Calculated properties

monoclinic Sr9Cu2Zn4O14 (C2/m, no. 12), at 300 K; r2SCAN; lattice contribution to the thermal conductivity parallel to a 3.0 W/m·K; lattice thermal conductivity κl in the b direction 4.5 W/m·K; lattice thermal conductivity along the c axis 2.5 W/m·K
CuAlGeSe4 (I-4), at 600 K; r2SCAN; lattice contribution to the thermal conductivity parallel to a 3.1 W/m·K; lattice thermal conductivity κl in the b direction 3.1 W/m·K; lattice thermal conductivity along the c axis 3.5 W/m·K
CuAlHfS4 (Imma), at 300 K; r2SCAN; phonon thermal conductivity 3.8 W/m·K; isotopically pure lattice thermal conductivity 3.8 W/m·K; lattice contribution to the thermal conductivity with 100 nm grains 2.1 W/m·K; lattice thermal diffusivity (D_lat) 1.9 mm²/s; constant-volume heat capacity 1.97 MJ/(m³ K); heat-capacity-weighted mean anharmonic linewidth relative to frequency (%) 3.4
tetragonal manganese gallate (MnGa2O4) (I-4, no. 82), at 600 K; r²SCAN+U; lattice contribution to the thermal conductivity parallel to a 5.9 W/m·K; lattice thermal conductivity κl in the b direction 5.9 W/m·K; lattice thermal conductivity along the c axis 8.1 W/m·K
tetragonal SmPS4 (I41/acd, no. 142), at 300 K; r2SCAN; lattice contribution to the thermal conductivity parallel to a 1.9 W/m·K; lattice thermal conductivity κl in the b direction 1.9 W/m·K; lattice thermal conductivity along the c axis 2.0 W/m·K
rhombohedral MgMn2F6 (R-3, no. 148), at 300 K; r²SCAN+U; phonon thermal conductivity 3.0 W/m·K; isotopically pure lattice thermal conductivity 3.1 W/m·K; lattice contribution to the thermal conductivity with 100 nm grains 2.4 W/m·K; lattice thermal diffusivity (D_lat) 1.3 mm²/s; constant-volume heat capacity 2.35 MJ/(m³ K); heat-capacity-weighted mean anharmonic linewidth relative to frequency (%) 5.7
orthorhombic tantalum oxytrifluoride (TaOF3) (Cmcm, no. 63), at 600 K; r²SCAN+rVV10; lattice thermal conductivity along the c axis 5.0 W/m·K
rhombohedral Ba3InRhO6 (R-3c, no. 167), at 600 K; r2SCAN; lattice contribution to the thermal conductivity parallel to a 2.4 W/m·K; lattice thermal conductivity κl in the b direction 2.4 W/m·K; lattice thermal conductivity along the c axis 4.1 W/m·K
NaCdPO4 (Pnma), at 300 K; r2SCAN; lattice contribution to the thermal conductivity parallel to a 2.2 W/m·K; lattice thermal conductivity κl in the b direction 3.3 W/m·K; lattice thermal conductivity along the c axis 2.7 W/m·K
hexagonal BABF (BaAl(BO3)F2) (P-62c, no. 190), at 600 K; r2SCAN; lattice contribution to the thermal conductivity parallel to a 1.8 W/m·K; lattice thermal conductivity κl in the b direction 1.8 W/m·K; lattice thermal conductivity along the c axis 1.4 W/m·K
rhombohedral AgMnIn4S8 (R3m, no. 160), at 300 K; r2SCAN (remark: metallic, and in good metals electrons carry most of the heat; the lattice part leaves out scattering by electrons, so may be too high); lattice contribution to the thermal conductivity parallel to a 2.3 W/m·K; lattice thermal conductivity κl in the b direction 2.3 W/m·K; lattice thermal conductivity along the c axis 2.1 W/m·K
rhombohedral Ba2CuO2Br (R-3m, no. 166), at 300 K; r²SCAN+rVV10; phonon thermal conductivity 4.6 W/m·K; isotopically pure lattice thermal conductivity 4.7 W/m·K; lattice contribution to the thermal conductivity with 100 nm grains 3.4 W/m·K; lattice thermal diffusivity (D_lat) 3.2 mm²/s; constant-volume heat capacity 1.45 MJ/(m³ K); heat-capacity-weighted mean anharmonic linewidth relative to frequency (%) 1.9
monoclinic NaErO2 (C2/c, no. 15), at 600 K; r2SCAN; phonon thermal conductivity 2.7 W/m·K; isotopically pure lattice thermal conductivity 2.7 W/m·K; lattice contribution to the thermal conductivity with 100 nm grains 2.1 W/m·K; lattice thermal diffusivity (D_lat) 0.89 mm²/s; constant-volume heat capacity 3.01 MJ/(m³ K); heat-capacity-weighted mean anharmonic linewidth relative to frequency (%) 5.1
RbVP2S7 (C2), at 600 K; r²SCAN+rVV10; phonon thermal conductivity 0.54 W/m·K; isotopically pure lattice thermal conductivity 0.54 W/m·K; lattice contribution to the thermal conductivity with 100 nm grains 0.53 W/m·K; lattice thermal diffusivity (D_lat) 0.32 mm²/s; constant-volume heat capacity 1.67 MJ/(m³ K); heat-capacity-weighted mean anharmonic linewidth relative to frequency (%) 7.5
MgHgSn2As4 (I-4), at 300 K; r²SCAN+rVV10; lattice contribution to the thermal conductivity parallel to a 2.5 W/m·K; lattice thermal conductivity κl in the b direction 2.5 W/m·K; lattice thermal conductivity along the c axis 2.0 W/m·K
Lu7YO12 (I212121), at 600 K; r2SCAN; phonon thermal conductivity 5.6 W/m·K; isotopically pure lattice thermal conductivity 5.6 W/m·K; lattice contribution to the thermal conductivity with 100 nm grains 3.5 W/m·K; lattice thermal diffusivity (D_lat) 2.0 mm²/s; constant-volume heat capacity 2.79 MJ/(m³ K); heat-capacity-weighted mean anharmonic linewidth relative to frequency (%) 3.0
SrZn2As2 (P-3m1), at 300 K; r2SCAN; lattice contribution to the thermal conductivity parallel to a 5.9 W/m·K; lattice thermal conductivity κl in the b direction 5.9 W/m·K; lattice thermal conductivity along the c axis 3.3 W/m·K
orthorhombic Ba2YCr3O7 (Pmmm, no. 47), at 300 K; r²SCAN+U; lattice contribution to the thermal conductivity parallel to a 5.8 W/m·K; lattice thermal conductivity κl in the b direction 6.7 W/m·K; lattice thermal conductivity along the c axis 4.7 W/m·K
orthorhombic Sr2CaAs2 (Ibam, no. 72), at 300 K; r²SCAN+rVV10; lattice contribution to the thermal conductivity parallel to a 1.8 W/m·K; lattice thermal conductivity κl in the b direction 1.3 W/m·K; lattice thermal conductivity along the c axis 1.7 W/m·K
trigonal BaSrZn2O2Te2 (P3m1, no. 156), at 300 K; r2SCAN; lattice contribution to the thermal conductivity parallel to a 5.1 W/m·K; lattice thermal conductivity κl in the b direction 5.1 W/m·K; lattice thermal conductivity along the c axis 1.6 W/m·K
walstromite (BaCa2Si3O9), at 600 K; r2SCAN; lattice contribution to the thermal conductivity parallel to a 1.7 W/m·K; lattice thermal conductivity κl in the b direction 1.4 W/m·K; lattice thermal conductivity along the c axis 1.4 W/m·K
tetragonal BaCaSi (P4/nmm, no. 129), at 300 K; r2SCAN; lattice contribution to the thermal conductivity parallel to a 2.8 W/m·K; lattice thermal conductivity κl in the b direction 2.8 W/m·K; lattice thermal conductivity along the c axis 1.5 W/m·K
monoclinic HfMoO4 (C2/m, no. 12), at 600 K; r²SCAN+U; lattice contribution to the thermal conductivity parallel to a 8.0 W/m·K; lattice thermal conductivity κl in the b direction 9.6 W/m·K; lattice thermal conductivity along the c axis 16 W/m·K
hexagonal SrGaAsO (P63mc, no. 186), at 600 K; r2SCAN; lattice contribution to the thermal conductivity parallel to a 4.9 W/m·K; lattice thermal conductivity κl in the b direction 4.9 W/m·K; lattice thermal conductivity along the c axis 2.3 W/m·K